[r2SCAN+U] CuNi₂O₃ in Ama2: atomic volume = 9.4 A^3/atom
[G₀W₀@r2SCAN, before the exciton] corundum-type Mg₄Nb₂O₉: theoretical G₀W₀ quasiparticle gap (excitonic effects neglected) = 6.09 eV
[r²SCAN] SrYGaTe₄ in Pnma: ΔH_f = -1.28 eV atom⁻¹
[GGA-PBEsol] LiV₂Co₂Pd₇ in P4/mmm: ΔH_f = -0.23 eV atom⁻¹